Simulation summary

(0001) surface of α-quartz (SiO2) with 9.7 geminal silanol groups per nm², C atom (in C3H10N, which has no bond to the surface; bonded to 3 H and C) of reacted HNEtMe (turned into C3H10N (with H from the slab, with no bond to the surface)), at a coverage of 0.70/nm² / PBEsol ΔSCF on r²SCAN+rVV10 geometries (remark: not checked against measurements; other products may be lower) / core-level C 1s binding-energy shift (relative to C bonded to 3 H and C in gaseous HNEtMe): 0.44 eV
H-covered Ru(0001) (θ = 1 ML, fcc sites), C atom (in C6H12; bonded to 3 H and C; one of 2 alike) of reacted 3-hexyne (turned into C6H11 (with H from the slab, on H and Ru)), at a coverage of 0.99/nm² / RPBE ΔSCF on r²SCAN+rVV10 geometries (remark: not checked against measurements; other products may be lower) / core-level C 1s binding-energy shift (relative to C bonded to 3 H and C in gaseous hexyne, after adding the adsorbate-free surface's work function): -1.38 eV